First-principles data

r²SCAN's bands fitted to HSE06's (with spin-orbit coupling) gives Nb2SiTe4 (space group P21/c) (temperature: 600, bands: hse06, carriers: holes, doping: 19) a bandgap of the input band structure (HSE06 with SOC) of 0.36 eV.
r²SCAN's bands fitted to HSE06's (with spin-orbit coupling) predicts that YScTe2Se2 (space group P21/c) (temperature: 600, bands: hse06, carriers: electrons, doping: 19) has a bandgap of the input band structure (HSE06 with SOC) of 0.86 eV.
r²SCAN's bands fitted to HSE06's (with spin-orbit coupling) predicts that BaCu2O4 (space group I41/a) (temperature: 900, bands: hse06, carriers: electrons, doping: 19) has a bandgap of the input band structure (HSE06 with SOC) of 2.23 eV.
r²SCAN's bands fitted to HSE06's (with spin-orbit coupling) gives IrSbS₃ (space group Pnma, #62) (temperature: 600, bands: hse06, carriers: electrons, doping: 19) a bandgap of the input band structure (HSE06 with SOC) of 1.11 eV.
r²SCAN's bands fitted to HSE06's (with spin-orbit coupling) gives rhombohedral GeSe (temperature: 600, bands: hse06, carriers: holes, doping: 19) a bandgap of the input band structure (HSE06 with SOC) of 0.59 eV.
r²SCAN's bands fitted to HSE06's (with spin-orbit coupling) gives OsW₂Te₄ (osmium tungsten telluride) (space group P1̄, #2) (temperature: 600, bands: hse06, carriers: holes, doping: 19) a bandgap of the input band structure (HSE06 with SOC) of 0.49 eV.
r²SCAN's bands fitted to HSE06's (with spin-orbit coupling) gives TlScSe₂ (thallium scandium selenide) (space group R3̄m, #166) (temperature: 300, bands: hse06, carriers: electrons, doping: 19) a bandgap of the input band structure (HSE06 with SOC) of 0.89 eV.
r²SCAN's bands fitted to HSE06's (with spin-orbit coupling) gives AuScS2 (space group R-3m) (temperature: 600, bands: hse06, carriers: holes, doping: 19) a bandgap of the input band structure (HSE06 with SOC) of 2.00 eV.